First-principles data

full-Heusler MnCo2Al, tin substitutional on cobalt (Sn_Co), sublattice concentration 1/16 / PBEsol+DMFT / largest long-lived d-shell local moment in the paramagnetic state: 3.260 μB / largest instantaneous d-shell moment m_inst: 3.475 μB
monoclinic Co6Pd2Ni [C2/m] / PBEsol+DMFT / largest long-lived d-shell local moment in the paramagnetic state: 1.114 μB / largest instantaneous d-shell moment m_inst: 1.718 μB / mass enhancement factor: 2.727
rhombohedral IrRu3O8 [R-3] / PBEsol+DMFT / largest long-lived d-shell local moment in the paramagnetic state: 0.466 μB / largest instantaneous d-shell moment m_inst: 1.647 μB / mass enhancement factor: 1.408
hexagonal Mg14MnGa [P-6m2], neutral manganese antisite on the magnesium site (Mn_Mg) (next to 2 Ga and 10 Mg), 48-site supercell / PBEsol+DMFT / largest long-lived d-shell local moment in the paramagnetic state: 3.443 μB / largest instantaneous d-shell moment m_inst: 3.552 μB
TaNbN2 [P-3m1] / PBEsol+DMFT / largest long-lived d-shell local moment in the paramagnetic state: 0.047 μB / largest instantaneous d-shell moment m_inst: 1.600 μB
tetragonal ScZr3Pd12 [P4/mmm] / PBEsol+DMFT / largest long-lived d-shell local moment in the paramagnetic state: 0.014 μB / largest instantaneous d-shell moment m_inst: 0.726 μB
hexagonal ScTiNi [P-62m], (10-10) slab, film thickness 3.6 Å / PBEsol+DMFT / largest long-lived d-shell local moment in the paramagnetic state: 0.756 μB / largest instantaneous d-shell moment m_inst: 1.828 μB / mass enhancement factor: 1.564
Ru2Co [P-3m1], (0001) surface, 12.6 Å film / PBEsol+DMFT / largest long-lived d-shell local moment in the paramagnetic state: 0.534 μB / largest instantaneous d-shell moment m_inst: 1.611 μB / mass enhancement factor: 1.521
ilmenite-type ZnTiO3 [R-3] / PBEsol+DMFT / largest long-lived d-shell local moment in the paramagnetic state: 0.034 μB / largest instantaneous d-shell moment m_inst: 1.172 μB
WFe4Zn [F-43m], Mn substituting for Fe, 1 in 16 / PBEsol+DMFT / largest long-lived d-shell local moment in the paramagnetic state: 1.233 μB / largest instantaneous d-shell moment m_inst: 2.335 μB
Ti2CoAl [R3m], (11-20) surface, 4.3 Å film / PBEsol+DMFT / largest long-lived d-shell local moment in the paramagnetic state: 0.447 μB / largest instantaneous d-shell moment m_inst: 1.744 μB / mass enhancement factor: 1.416
rhombohedral Co3PdNi4 [R3m] / PBEsol+DMFT / largest long-lived d-shell local moment in the paramagnetic state: 1.226 μB / largest instantaneous d-shell moment m_inst: 1.748 μB
BaSr2RhO5 [Immm], (100) surface, 3.8 Å film / PBEsol+DMFT / largest long-lived d-shell local moment in the paramagnetic state: 0.812 μB / largest instantaneous d-shell moment m_inst: 1.426 μB
cubic Mo6GaSi [Pm-3] / PBEsol+DMFT / largest long-lived d-shell local moment in the paramagnetic state: 0.049 μB / largest instantaneous d-shell moment m_inst: 1.747 μB
trigonal CoAgAl2 [P-3m1], (10-10) slab, film thickness 9.8 Å / PBEsol+DMFT / largest long-lived d-shell local moment in the paramagnetic state: 0.494 μB / largest instantaneous d-shell moment m_inst: 1.436 μB / mass enhancement factor: 1.673
tetragonal YNiP2 [I-4m2], (100) slab, film thickness 5.7 Å / PBEsol+DMFT / largest long-lived d-shell local moment in the paramagnetic state: 0.058 μB / largest instantaneous d-shell moment m_inst: 0.998 μB / mass enhancement factor: 1.074
orthorhombic NiTi2O5 [Cmcm] / PBEsol+DMFT / largest long-lived d-shell local moment in the paramagnetic state: 1.852 μB / largest instantaneous d-shell moment m_inst: 1.897 μB
orthorhombic WV2IrO8 [Imm2] / PBEsol+DMFT / largest long-lived d-shell local moment in the paramagnetic state: 1.606 μB / largest instantaneous d-shell moment m_inst: 2.041 μB
tetragonal Hf5Rh4Zn [P4/mmm], (110) slab, film thickness 9.3 Å / PBEsol+DMFT / largest long-lived d-shell local moment in the paramagnetic state: 0.066 μB / largest instantaneous d-shell moment m_inst: 1.238 μB / mass enhancement factor: 1.034
MnSb2O6 [P-31m], neutral Mn interstitial, 27-atom cell / PBEsol+DMFT / largest long-lived d-shell local moment in the paramagnetic state: 4.836 μB / largest instantaneous d-shell moment m_inst: 4.853 μB
monoclinic Ti2SnPtSe8 [C2/m], two-dimensional (2D) nanosheet, 2-layer / PBEsol+DMFT / largest long-lived d-shell local moment in the paramagnetic state: 0.040 μB / largest instantaneous d-shell moment m_inst: 1.477 μB
hexagonal Co3AgCu3 [P6_3mc] / PBEsol+DMFT / largest long-lived d-shell local moment in the paramagnetic state: 1.164 μB / largest instantaneous d-shell moment m_inst: 1.719 μB
Mg2Sc2MnS6, thin (110)-oriented layer, approximately 10 Å thick, indexed in the unit cell of the ordered structure / PBEsol+DMFT / largest long-lived d-shell local moment in the paramagnetic state: 4.737 μB / largest instantaneous d-shell moment m_inst: 4.765 μB
monoclinic Fe12GaSn [P2/m] / PBEsol+DMFT / largest long-lived d-shell local moment in the paramagnetic state: 2.286 μB / largest instantaneous d-shell moment m_inst: 2.598 μB